Sn-doped 4H-SiC (P6₃mc, 3.0×10²¹ cm⁻³, 6.25% of C sites substituted), neutral dopant in a periodic supercell, hexagonal site with 4 Si neighbors, undoped r2SCAN lattice parameters, 3m site symmetry, without SOC | LAK on r2SCAN geometries (remark: not checked against measurements; another form is close in energy, and other methods may prefer it; the doped cell is a semimetal) | computed mean energy of the second-lowest Sn p level in the gap (above the valence band edge): 2.59 eV | computed bottom of the second-lowest Sn p level in the gap (above the valence band edge): 2.49 eV | computed top of the second-lowest Sn p level in the gap (above the valence band edge): 2.76 eV | filling of the second-lowest Sn p level in the gap: 17 % | share on Sn of the second-lowest Sn p level in the gap: 37 %